the aqueous half-reaction [CrO2Cl2(OH)]⁻ + H2O + 3 H⁺ + 3 e⁻ ⇌ [CrCl2(OH)2(H2O)2]⁻ was studied in LC-ωPBE-D3(BJ)/SMD//B3LYP-D4 with no outer waters (remark: the same calculation in ωB97M-V/SMD missed its lab check; the method's mean absolute error on like measurements is 0.44 V), where its standard electrode potential relative to the standard hydrogen electrode (SHE) equals 1.51 V.